First-principles data

compound, symmetry, functional, result
YCoGa6, #123, r2SCAN, mean atoms-in-molecules (AIM) charge on Y 1.64 e; mean atoms-in-molecules (AIM) charge on Co -0.58 e; mean atoms-in-molecules (AIM) charge on Ga -0.18 e
Ba2HgCrO6, P-1, r2SCAN, mean atoms-in-molecules (AIM) charge on Ba 1.63 e; mean atoms-in-molecules (AIM) charge on Hg 0.85 e; mean atoms-in-molecules (AIM) charge on Cr 2.16 e; mean atoms-in-molecules (AIM) charge on O -1.04 e